Hf2Ti2C3N (R-3m, no. 166) by MACE-MPA-0 (machine-learned potential) → lowest zone-center optical phonon frequency (negative if imaginary) 111.1 cm-1
SrCoRuGe2 (I-4m2, no. 119) by r²SCAN+rVV10 → average volume per atom 18.1 Å^3/atom
MoIr2Co (I4/mmm, no. 139), (100) face, 7.6 Å thick layer by mBEEF → work function φ 5.09 eV
MgZn3Ga2P2N8 (P1, no. 1) by r2SCAN → isotropic aggregate VS 4.472 km s⁻¹, Debye temperature ΘD from the average sound velocity 672.5 K